Calculated properties

the aqueous equilibrium [Ti(OH)4(H2O)2] + NH2OH ⇌ [Ti(NH2O)(OH)3(H2O)] + 2 H2O, ligand, in any protonation state: hydroxylamine by r2SCAN-D4/SMD//B3LYP-D4 with no outer waters (remark: not checked against measurements, and ωB97M-V/SMD's mean absolute error on binding constants is 8.1 log units) -> log K at 25 °C 8.3
the aqueous equilibrium [Ti(OH)4(H2O)2] + C5H8O2 ⇌ [Ti(C5H7O2)(OH)3(H2O)] + 2 H2O, ligand, in any protonation state: acetylacetonate by LC-ωPBE-D3(BJ)/SMD//B3LYP-D4 with no outer waters (remark: not checked against measurements, and ωB97M-V/SMD's mean absolute error on binding constants is 8.1 log units) -> log K at 25 °C 7.8
conversion of [Sn(OH)$_{6}$]²⁻ and H$_{3}$PO$_{4}$ to [Sn(HPO$_{4}$)(OH)$_{4}$(H$_{2}$O)]²⁻ and H$_{2}$O in the aqueous phase, ligand, in any protonation state: phosphate by LC-ωPBE-D3(BJ)/SMD//B3LYP-D4 with no outer waters (remark: not checked against measurements, and ωB97M-V/SMD's mean absolute error on binding constants is 8.1 log units) -> log K at 25 °C 18.6
the aqueous equilibrium [Ti(OH)4(H2O)2] + C6H6O3 ⇌ [Ti(C6H5O3)(OH)3(H2O)] + 2 H2O, ligand, in any protonation state: maltolate by ωB97M-V/C-PCM//B3LYP-D4 with no outer waters (remark: not checked against measurements, and ωB97M-V/SMD's mean absolute error on binding constants is 8.1 log units) -> log K at 25 °C 9.7